compound; symmetry; method; field gradient Vzz (Bi) [×10²¹ V/m²]; field gradient's asymmetry (Bi); quadrupole coupling size (Bi) [MHz]; highest NQR line (Bi) [MHz]; field gradient Vzz (Cu) [×10²¹ V/m²]; field gradient's asymmetry (Cu)
Bi₂CuNbO₆; No. 14; r²SCAN; -40.6; 0.29; 414; 68.5; 11.7; 0.38